Calculated properties

| Crystal | Space group | System | Functional | Remark | Result |
|---|---|---|---|---|---|
| HfZrO4 (HZO) | Pc | W incorporated on the Hf sublattice complexed with an O self-interstitial, polar orthorhombic phase, Hf and Zr in alternate (001) planes, charge +2, on the O site with 2 Zr at 2.04 to 2.16 Å and 1 Hf at 2.13 Å, atom: W with 7 O at 1.86 to 2.14 Å, part of the defect | HSE06 ΔSCF on r²SCAN geometries | such values missed their lab check, which had only other elements | W 4f core-level shift with respect to W_Hf in the +2 charge state -0.08 eV |
| tungstenite (tungsten disulfide) | P63/mmc | N incorporated on the S sublattice complexed with a vacancy on the S sublattice, 2H polytype, at the measured lattice, charge +1, atom: W with 1 N at 1.94 Å and 4 S at 2.37 to 2.38 Å, 1.9 Å from the defect | PBEsol ΔSCF on r²SCAN geometries | such values missed their lab check, which had only other elements; less sure, as charge may have moved towards the hole | ΔBE(W 4f) vs. defect-free bulk 0.55 eV |
| amorphous Al2O3 between W(110) electrodes with 6.2 more O per nm² | - | W atom (bonded to 1 O at 2.04 Å and 10 W at 2.62 to 3.27 Å; bonded to the added O; 2.2 Å into the electrode from the electrode's outer plane) at interstitial O (3.3 Å into the electrode from the electrode's outer plane) in a stack | LAK ΔSCF on r²SCAN geometries | atoms' shifts narrowly missed their lab check; one small model of the interface; the stack has a lower, rebuilt form | ΔEB(W 4f) relative to the same atom in the defect-free system 0.21 eV |
| 2H-tungsten diselenide | - | P incorporated on the Se sublattice complexed with the H interstitial, 2H polytype, at the measured lattice, charge 0, atom: W with 1 P at 2.38 Å and 5 Se at 2.52 to 2.54 Å, 2.4 Å from the defect | HSE06 ΔSCF on r²SCAN geometries | such values missed their lab check, which had only other elements | ΔBE(W 4f) vs. defect-free bulk -0.15 eV |
| InGaZnO4 | P2/m | W on In's site, Ga and Zn ordered in rows, charge +3, on the In site with 6 O at 2.15 to 2.21 Å, atom: W with 6 O at 1.87 to 2.04 Å, part of the defect | HSE06 ΔSCF on r²SCAN geometries | such values missed their lab check, which had only other elements | W 4f core-level shift with respect to W_Ga in the +3 charge state -0.35 eV |
| W(110)/monoclinic HfO2(010)/W(110) with an excess of 5.6 O atoms nm⁻² | - | W atom (bonded to 2 O at 2.08 to 2.09 Å and 9 W at 2.70 to 3.23 Å; bonded to the added O; in the electrode's outer plane) at interstitial O (1.5 Å into the monoclinic HfO2(010) from the electrode's outer plane) in a stack | PBEsol ΔSCF on r²SCAN geometries | atoms' shifts narrowly missed their lab check; one small model of the interface | ΔEB(W 4f) relative to the same atom in the defect-free system 0.38 eV; initial-state term of ΔEB(W 4f) relative to the same atom in the defect-free model 0.39 eV; W 4f ΔBE, final-state part (with defect minus without, same atom) -0.01 eV |
| 1L WS2 covered by amorphous HfO2 | - | W atom (bonded to 6 S at 2.39 to 2.40 Å; 3.1 Å into the monolayer WS2 from the interface) in a stack | PBEsol ΔSCF on HSE06+D3(BJ) geometries | atoms' shifts narrowly missed their lab check; one small model of the interface | core-level W 4f binding-energy shift (relative to the mean line inside the monolayer WS2) 0.00 eV; initial-state part of the W 4f shift (relative to the mean line inside the monolayer WS2) 0.00 eV; final-state (screening) part of the W 4f shift (relative to the mean line inside the monolayer WS2) 0.00 eV |
| 1L WSe2 covered by amorphous HfO2 | - | W atom (bonded to 5 Se at 2.47 to 2.55 Å; 2.6 Å from the defect's centre; 3.0 Å into the monolayer WSe2 from the interface) at a Se vacancy (charge -2; 1.6 Å into the monolayer WSe2 from the interface) in a stack | PBEsol ΔSCF on HSE06+D3(BJ) geometries | atoms' shifts narrowly missed their lab check; one small model of the interface | ΔEB(W 4f) relative to the same atom in the defect-free system -1.23 eV; initial-state term of ΔEB(W 4f) relative to the same atom in the defect-free model -1.18 eV; W 4f ΔBE, final-state part (with defect minus without, same atom) -0.05 eV |